{"compound": "amorphous mixed oxide of indium, gallium and zinc in the atomic proportions 2:3:1", "system": "Ga atom (bonded to 4 O; to 5 O without the defect; 2.97 Å from the defect) at an O vacancy (charge 0; the missing O was bonded to 2 Ga and 1 Zn; nearest metals Ga at 1.5 Å, Zn at 1.8 Å, In at 2.5 Å, Ga at 3.0 Å and Zn at 3.2 Å)", "method": "LAK on r2SCAN geometries", "remark": "such values missed their lab check; a learned potential made the glass", "⁷¹Ga NMR quadrupolar coupling parameter C_Q [MHz]": 20.2}
{"compound": "gallium zinc oxide (amorphous, 5 Ga per 1 Zn)", "system": "Ga atom (bonded to 4 O; to 5 O without the defect; 3.76 Å from the defect) at an O vacancy holding two H (charge 0; as two H on metals; the missing O was bonded to 3 Ga; nearest metals Ga at 1.7 Å, Ga at 1.9 Å, Ga at 2.0 Å, Ga at 3.2 Å and Zn at 3.2 Å)", "method": "LAK on r2SCAN geometries", "remark": "such values missed their lab check; a learned potential made the glass; includes a lasting rearrangement of the glass", "⁷¹Ga NMR quadrupolar coupling parameter C_Q [MHz]": 13.3}
{"compound": "amorphous mixed oxide of indium, gallium and zinc in the atomic proportions 1:2:1", "system": "Ga atom (bonded to 4 O; 3.90 Å from the defect) at interstitial H (charge -1; as a hydroxyl; nearest metals Ga at 2.3 Å, Ga at 2.3 Å, Zn at 2.8 Å, Zn at 3.0 Å and In at 3.0 Å)", "method": "r²SCAN", "remark": "such values missed their lab check; a learned potential made the glass; metals trap two of the electrons, and in HSE06 such forms are almost never as stable as charge +1; includes a lasting rearrangement of the glass", "⁷¹Ga NMR quadrupolar coupling parameter C_Q [MHz]": -17.8, "EFG asymmetry parameter η": 0.79}
{"compound": "amorphous mixed oxide of indium, gallium and zinc in the atomic proportions 1:4:1", "system": "Ga atom (bonded to 5 O; to 4 O without the defect; 3.66 Å from the defect) at an O vacancy holding one H (charge -1; as H on metal; the missing O was bonded to 1 In, 1 Ga and 1 Zn; nearest metals Ga at 1.7 Å, In at 2.0 Å, Zn at 2.2 Å, Ga at 3.2 Å and Ga at 3.7 Å)", "method": "LAK on r2SCAN geometries", "remark": "such values missed their lab check; a learned potential made the glass; metals trap two of the electrons, and in HSE06 such forms are almost never as stable as charge +1", "⁷¹Ga NMR quadrupolar coupling parameter C_Q [MHz]": -19.6}
{"compound": "amorphous In-Ga oxide (In:Ga = 1:5)", "system": "Ga atom (bonded to 5 O; 3.45 Å from the defect) at an O vacancy holding one H (charge -1; as H on metal; the missing O was bonded to 1 In and 2 Ga; nearest metals In at 1.8 Å, Ga at 2.0 Å, Ga at 2.2 Å, Ga at 3.3 Å and Ga at 3.5 Å)", "method": "LAK on r2SCAN geometries", "remark": "such values missed their lab check; a learned potential made the glass; metals trap two of the electrons, and in HSE06 such forms are almost never as stable as charge +1", "⁷¹Ga NMR quadrupolar coupling parameter C_Q [MHz]": 15.9}
{"compound": "gallium zinc oxide (amorphous, 1 Ga per 5 Zn)", "system": "Ga atom (bonded to 4 O; 3.57 Å from the defect) at an O vacancy (charge 0; the missing O was bonded to 4 Zn; nearest metals Zn at 1.5 Å, Zn at 1.7 Å, Zn at 2.4 Å, Zn at 2.9 Å and Zn at 3.0 Å)", "method": "r²SCAN", "remark": "such values missed their lab check; a learned potential made the glass; includes a lasting rearrangement of the glass; the sign means little, as η is near 1", "⁷¹Ga NMR quadrupolar coupling parameter C_Q [MHz]": 14.9, "EFG asymmetry parameter η": 0.99}
{"compound": "amorphous InGaZnO4", "system": "Ga atom (bonded to 5 O; 3.97 Å from the defect) at an O vacancy (charge +2; the missing O was bonded to 2 Ga and 1 Zn; nearest metals Zn at 2.1 Å, Ga at 2.4 Å, Zn at 2.9 Å, Ga at 2.9 Å and In at 3.1 Å)", "method": "LAK on r2SCAN geometries", "remark": "such values missed their lab check; a learned potential made the glass", "⁷¹Ga NMR quadrupolar coupling parameter C_Q [MHz]": -23.0}
{"compound": "amorphous Ga2O3", "system": "Ga atom (bonded to 4 O; 3.28 Å from the defect) at an O vacancy holding one H (charge -1; as H on metal; the missing O was bonded to 3 Ga; nearest metals Ga at 1.5 Å, Ga at 1.8 Å, Ga at 2.2 Å, Ga at 3.3 Å and Ga at 3.4 Å)", "method": "LAK on r2SCAN geometries", "remark": "such values missed their lab check; a learned potential made the glass; metals trap two of the electrons", "⁷¹Ga NMR quadrupolar coupling parameter C_Q [MHz]": -25.1}
{"compound": "amorphous In-Ga-Zn oxide (In:Ga:Zn = 3:2:1)", "system": "Ga atom (neighbours O at 1.80, 1.81, 1.91 and 2.08 Å; nearest metal Ga at 3.08 Å; 2.22 Å from the defect) at an O vacancy (charge +2; the missing O was bonded to 1 In, 1 Ga and 1 Zn; nearest metals Ga at 2.2 Å, In at 2.5 Å, Zn at 2.6 Å, In at 3.1 Å and Ga at 3.5 Å)", "method": "HSE06 on r2SCAN geometries", "remark": "such values missed their lab check; a learned potential made the glass", "⁷¹Ga NMR quadrupolar coupling parameter C_Q [MHz]": 39.7, "EFG asymmetry parameter η": 0.80}
{"compound": "amorphous In-Ga-Zn oxide (In:Ga:Zn = 10:1:1)", "system": "Ga atom (bonded to 4 O at 1.82 to 1.89 Å), defect-free, quenched sample 5", "method": "LAK on r2SCAN geometries", "remark": "such values missed their lab check; a learned potential made the glass", "⁷¹Ga NMR quadrupolar coupling parameter C_Q [MHz]": -18.2}
{"compound": "indium gallium oxide (amorphous, 1 In per 2 Ga)", "system": "Ga atom (bonded to 5 O; 3.65 Å from the defect) at an O vacancy (charge +2; the missing O was bonded to 2 Ga; nearest metals Ga at 1.9 Å, Ga at 2.7 Å, Ga at 2.8 Å, In at 2.8 Å and Ga at 3.1 Å)", "method": "HSE06 on r2SCAN geometries", "remark": "such values missed their lab check; a learned potential made the glass", "⁷¹Ga NMR quadrupolar coupling parameter C_Q [MHz]": 21.1}
{"compound": "amorphous In-Ga-Zn oxide (In:Ga:Zn = 1:3:2)", "system": "Ga atom (bonded to 4 O at 1.83 to 1.90 Å), defect-free, quenched sample 6", "method": "LAK on r2SCAN geometries", "remark": "such values missed their lab check; a learned potential made the glass", "⁷¹Ga NMR quadrupolar coupling parameter C_Q [MHz]": 12.9}
{"compound": "amorphous mixed oxide of indium, gallium and zinc in the atomic proportions 2:1:2", "system": "Ga atom (bonded to 4 O; 3.80 Å from the defect) at interstitial H (charge +1; as a hydroxyl; nearest metals Zn at 2.4 Å, Zn at 2.4 Å, In at 2.5 Å, In at 2.6 Å and Ga at 2.7 Å)", "method": "LAK on r2SCAN geometries", "remark": "such values missed their lab check; a learned potential made the glass", "⁷¹Ga NMR quadrupolar coupling parameter C_Q [MHz]": -16.6}
{"compound": "gallium zinc oxide (amorphous, 1 Ga per 2 Zn)", "system": "Ga atom (bonded to 4 O; 3.09 Å from the defect) at an O vacancy with one H 2.4 Å away (charge -1; as H on metal; the missing O was bonded to 1 Ga and 3 Zn; the metals nearest to the vacant site are Zn at 1.6 Å, Ga at 1.8 Å, Zn at 2.0 Å, Zn at 2.5 Å and Zn at 3.5 Å)", "method": "LAK on r2SCAN geometries", "remark": "such values missed their lab check; a learned potential made the glass; metals trap two of the electrons, and in HSE06 such forms are almost never as stable as charge +1", "⁷¹Ga NMR quadrupolar coupling parameter C_Q [MHz]": 17.9}
{"compound": "indium gallium oxide (amorphous, 1 In per 1 Ga)", "system": "Ga atom (bonded to 5 O; 3.89 Å from the defect) at an O vacancy holding one H (charge +1; as H on metal; the missing O was bonded to 2 In and 2 Ga; nearest metals Ga at 1.6 Å, In at 2.2 Å, In at 2.3 Å, Ga at 2.6 Å and Ga at 3.6 Å)", "method": "r²SCAN", "remark": "such values missed their lab check; a learned potential made the glass", "⁷¹Ga NMR quadrupolar coupling parameter C_Q [MHz]": 23.2, "EFG asymmetry parameter η": 0.22}
{"compound": "gallium zinc oxide (amorphous, 2 Ga per 1 Zn)", "system": "Ga atom (bonded to 5 O; to 4 O without the defect; 2.53 Å from the defect) at an O vacancy with one H 4.1 Å away (charge -1; as H on metal; the missing O was bonded to 2 Ga and 1 Zn; the metals nearest to the vacant site are Zn at 1.3 Å, Ga at 1.4 Å, Ga at 2.5 Å, Ga at 3.3 Å and Ga at 3.7 Å)", "method": "HSE06 on r2SCAN geometries", "remark": "such values missed their lab check; a learned potential made the glass; metals trap two of the electrons; includes a lasting rearrangement of the glass", "⁷¹Ga NMR quadrupolar coupling parameter C_Q [MHz]": 7.1}
{"compound": "amorphous In-Ga oxide (In:Ga = 2:1)", "system": "Ga atom (bonded to 4 O; 3.52 Å from the defect) at interstitial H (charge -1; as a hydroxyl; nearest metals Ga at 2.4 Å, In at 2.5 Å, In at 2.7 Å, In at 2.9 Å and In at 3.0 Å)", "method": "r²SCAN", "remark": "such values missed their lab check; a learned potential made the glass; the structure isn't a minimum in HSE06; it may ionize in a larger cell; metals trap two of the electrons, and in HSE06 such forms are almost never as stable as charge +1", "⁷¹Ga NMR quadrupolar coupling parameter C_Q [MHz]": 15.9, "EFG asymmetry parameter η": 0.84}
{"compound": "gallium zinc oxide (amorphous, 1 Ga per 1 Zn)", "system": "Ga atom (bonded to 4 O; 3.32 Å from the defect) at an O vacancy with one H 2.5 Å away (charge -1; as H on metal; the missing O was bonded to 1 Ga and 2 Zn; the metals nearest to the vacant site are Ga at 1.6 Å, Zn at 1.7 Å, Zn at 2.2 Å, Ga at 2.9 Å and Ga at 3.3 Å)", "method": "LAK on r2SCAN geometries", "remark": "such values missed their lab check; a learned potential made the glass; metals trap two of the electrons", "⁷¹Ga NMR quadrupolar coupling parameter C_Q [MHz]": -13.2}
{"compound": "amorphous mixed oxide of indium, gallium and zinc in the atomic proportions 1:3:6", "system": "Ga atom (neighbours O at 1.80, 1.80 and 1.81 Å; H at 1.67 Å; nearest metal Ga at 3.05 Å; 1.67 Å from the defect) at an O vacancy holding two H (charge 0; as two H on metals; the missing O was bonded to 2 Ga and 1 Zn; nearest metals Ga at 1.8 Å, Ga at 1.9 Å, Zn at 2.5 Å, Ga at 2.6 Å and Zn at 3.2 Å)", "method": "LAK on r2SCAN geometries", "remark": "such values missed their lab check; a learned potential made the glass", "⁷¹Ga NMR quadrupolar coupling parameter C_Q [MHz]": 15.7, "EFG asymmetry parameter η": 0.47}
{"compound": "amorphous In-Ga-Zn oxide (In:Ga:Zn = 4:2:3)", "system": "Ga atom (bonded to 5 O; 3.96 Å from the defect) at an O vacancy with one H 2.8 Å away (charge -1; as H on metal; the missing O was bonded to 3 In; the metals nearest to the vacant site are In at 1.9 Å, In at 2.0 Å, In at 2.5 Å, In at 3.1 Å and In at 3.2 Å)", "method": "HSE06 on r2SCAN geometries", "remark": "such values missed their lab check; a learned potential made the glass; metals trap two of the electrons, and in HSE06 such forms are almost never as stable as charge +1", "⁷¹Ga NMR quadrupolar coupling parameter C_Q [MHz]": -21.4}